Q: What does hybrid DFT (HSE06) give for K4TeO5 (P-1)?
A: The calculated min. direct gap is 3.74 eV.

Task: estimate the DFT (r2SCAN) result for Mg7In3Si (P-6m2).
Answer: E_form -0.08 eV/atom

Q: What does DFT (r2SCAN) give for an YTaRhIrSb2(0 1 2) slab (I2_12_12_1, no. 24)?
A: The surface energy is 1.63 J/m^2.

Q: What does Boltzmann equation in PET-MAD, on a structure that the potential relaxed and DFT didn't give for LaAcAs2 (P4/mmm) (temperature: 300)?
A: The coherence (tunnelling) conductivity normalised to total κL at 300 K (BTE, MLIP force constants) is 0.34 %, the MLIP-BTE ratio of four-phonon to total scattering for heat-conducting modes at T = 300 K is 14.4 %, the κ-weighted median phonon MFP (MLIP, BTE, 300 K) is 39.3 nm, the lattice thermal conductivity κa at 300 K (Boltzmann transport, ML potential) is 8.88 W/(m K), the κL along b at 300 K (BTE, MLIP) is 8.88 W/(m K) and the phonon thermal conductivity along the c axis at 300 K from the BTE with an ML potential is 8.62 W/(m K).

Q: What does hybrid DFT (HSE06) give for SiAs12O20 (I-4, no. 82)?
A: The calculated Eg is 4.89 eV.

Q: What does r²SCAN with the coupling to phonons give for YMg2Si2 (P4/mmm) (spin-orbit: if heavy)?
A: The electronic heat capacity coefficient calculated with r2SCAN, after any correction for spin-orbit interaction is 4.76 mJ/(mol K²).

Task: estimate the DFT (r2SCAN) result for a Sc4SiB4S(11-22) slab (P-6m2, no. 187).
Answer: workfunction 3.00 eV

Task: estimate the DFT (r2SCAN) result for La3BiO4 (P4/mmm, no. 123).
Answer: E_form -3.09 eV/atom

Task: estimate the strained cells' stresses (r²SCAN+rVV10) result for MgCdSb2 (P212121) (temperature: 300, bands: hse06, carriers: electrons, doping: 19).
Answer: longitudinal (P-wave) modulus fed into AMSET 74 GPa

Q: What does Boltzmann equation in PET-MAD, on a structure that the potential relaxed and DFT didn't give for La2Se3O9 (P-1, no. 2) (temperature: 300)?
A: The average lattice thermal conductivity at 300 K from the Boltzmann transport equation with a machine-learned potential is 1.27 W/(m K), the highest principal lattice thermal conductivity at 300 K from the Peierls–Boltzmann equation with a machine-learned force field is 1.42 W/(m K), the LTC in the most thermally resistive direction at 300 K from the phonon Boltzmann equation with MLIP force constants is 1.09 W/(m K), the κL,max/κL,min at 300 K (MLIP, BTE) is 1.30, the mean lattice contribution to the thermal conductivity at 300 K with all elements monoisotopic (Boltzmann equation, machine-learnt potential) is 1.28 W/(m K) and the average phonon linewidth as a percentage of frequency at 300 K from a BTE calculation with a machine learning potential (MLP) is 3.70 %.

Q: What does DFT (r2SCAN) give for NaCaB4C4 (I422, no. 97)?
A: The net spin moment is 0.00 μ_B/atom.

Task: estimate the r²SCAN+rVV10 result for TlBiSe2 (thallium bismuth selenide) (Fd-3m, no. 227).
Answer: volume 29.2 A^3/atom